{"compound": "anatase TiO2", "space_group": "I41/amd", "system": "Sn on Ti's site, in its lowest form at each charge", "method": "HSE06 hybrid DFT", "remark": "an unsure charge correction; the supercell may bias an open shell's anisotropy; not checked against measurements", "ΔE_form at ε_vol = +1.5% (hydrostatic), q = +1, E_F at VBM [meV]": -163, "change in defect formation energy at +2% biaxial strain in the (001) plane for charge state +1, with the Fermi level at the VBM [meV]": -162, "strain-induced shift in formation energy for the lowest-energy defect orientation, uniaxial stress along [100], +1% strain, q = +1, E_F = E_VBM [meV]": -66}